compound; symmetry; case; functional; result
orthorhombic Al3NP2; #44; 10 GPa; PBEsol+D3; cell volume per atom 15.2 Å^3/atom
tetragonal In3Au4Zn; #123; in the Mg3Au4Zn lattice; GAM; density of states within about 0.2 eV of the Fermi energy 0.334 states/eV per atom
Mo5Ge2Si3; P4/mmm; -; PBEsol; cell volume per atom 14.2 Å^3/atom
monoclinic Sr2GeO4; #11; 4 GPa; r²SCAN; cell volume per atom 14.8 Å^3/atom